Simulation summary

- HfNi2Si2 (I4/mmm), Ga substituting for Ni, 1 in 10: r2SCAN+rVV10 DOS near E_F (about ±0.4 eV) 0.410 states/eV per atom
- Pt3Cu (Cmmm), neutral Cu-on-Pt antisite (next to 2 Cu and 10 Pt), 32-atom cell: r2SCAN+D3(BJ)-ATM DOS near E_F (about ±0.4 eV) 0.862 states/eV per atom